Calculations on YBiTe3 in R3m with r2SCAN+rVV10 yield an O2 mass uptake (step 1) of 1.4 %.
With r2SCAN+rVV10, we obtain for CoSbS in P213 an O2 mass uptake (step 1) of 13.8 %.
Calculations on Au3PSe4 in P-3m1 with DFT (r2SCAN) yield an O2 mass uptake (step 1) of 2.8 %.
With r2SCAN+rVV10, we obtain for Cu2ZnGeTeS3 in P1 an O2 mass uptake (step 1) of 1.3 %.
Calculations on BaSiTe3 in P-1 with r2SCAN+rVV10 yield an O2 mass uptake (step 1) of 2.9 %.